Simulation summary

a free-standing (101) film of 8 cation layers cut from polar orthorhombic (Pca21) Hf0.5Zr0.5O2, polar axis c, Hf and Zr in alternate planes, with 3 × (O replaced by NH) on each face per 37 Å² cell | r2SCAN on r2SCAN+rVV10 geometries (remark: not checked against measurements; includes the effect of the field from its faces' net charge; the bare film is only metastable; it may have no barrier to the lower form; only metastable) | energy change from the bare film (per O replaced by NH, taking up NH3 and giving off H2O, negative if favorable) 0.968 eV